r²SCAN+rVV10 run on α-cristobalite SiO2(101) with OSiMe3 and OH coverages of 2.4 and 2.4 nm⁻², C atom (in C2H6N; bonded to 3 H and N; C-N 1.47 Å; one of 2 alike) of reacted Sn(NMe2)4 (split into C4H12N2Sn (with no bond to the surface), C2H6N (on Si) and C3H9N (with CH3 from the slab, with no bond to the surface)), adsorption density 0.61 nm⁻² (remark: one of several forms of this termination; other products may be lower) finished: shortest C–H bond length = 1.09 angstrom, C-H bond length (max) = 1.10 angstrom, height above the topmost non-hydrogen atom of the adsorbate-free surface = -1.1 angstrom
DD-r²SCAN + one-dimensional multiphonon theory with HSE06 coupling run on InGaZnO4 (P2/m), complex formed by a native oxygen interstitial and interstitial hydrogen, no cation disorder, net spin moment 1 μB in charge state +2 and 0 μB in charge state +1, charge state +1 being a metastable configuration (remark: the pair isn't bound at some charges; one vibration describes it poorly; from an extrapolated curve; such values missed their lab check badly, and real capture can be far faster) finished: direct nonradiative multiphonon hole capture cross section at T = 300 K, initial charge state +1 = 3e-19 cm²
detailed balance with unit sticking on optB88-vdW//rev-vdW-DF2 run on SiH3N(C(CH3)(NCH3))(CH3) adsorbed on Si-terminated IrSi(011) (axes b < a < c) (remark: the same calculation in rev-vdW-DF2 missed its lab check on binding energies; some starts fell apart, so it may be short-lived) finished: log10 of the rate constant for desorption in s⁻¹ at 200 °C = 0.3, log10 of the rate constant for desorption in s⁻¹ at 300 °C = 3.5, log10 of the rate constant for desorption in s⁻¹ at 400 °C = 5.7
r²SCAN+rVV10 run on I on S's site in free-standing monolayer 1T-SnS2 (remark: such values missed their lab check) finished: transition level ε(+1/0) measured from the VBM = 1.52 eV, donor ionization energy (+1/0) = 0.43 eV, absolute (+1/0) transition level (vacuum level = 0) = -5.59 eV
r2SCAN run on β-Ga2O3, mercury on the gallium site, on Ga bonded to 6 O at 2.00 Å on average, magnetization 2 μB per cell at charge +1 and 1 μB per cell at charge 0 (remark: this method missed its lab check) finished: transition level ε(+1/0) measured from the VBM = 0.52 eV, donor ionization energy (+1/0) = 2.50 eV
RPBE on rescaled r²SCAN geometries run on Rh (Fm-3m), diffusion of interstitial fluorine (remark: not checked against measurements) finished: migration energy for three-dimensional diffusion excluding zero-point energy = 0.81 eV, activation energy for three-dimensional migration including r2SCAN zero-point energy = 0.76 eV
ωB97X-D3(BJ) run on gaseous SnF4(py)⁻, doublet, anion of: tetrafluoro(pyridine)tin finished: maximum Hirshfeld spin population on a single F atom = 0.12, Hirshfeld spin population on the pyridine ligand = 0.07
DD-PBE0 run on oxygen interstitial defect in a-In-Zn-O, In/Zn = 1/2, at a site where it rests at charge 0 as a peroxide ion, with O bonded to Zn at 2.05 Å, Zn at 2.05 Å, Zn at 2.09 Å, and O bonded to Zn at 2.04 Å, In at 2.19 Å (remark: a learned potential made the glass; not checked against measurements, and a related check on crystals missed; one site in one model) finished: transition level ε(0/−2) measured down from the CBM = 0.92 eV, transition level ε(0/−2) measured from the VBM = 1.78 eV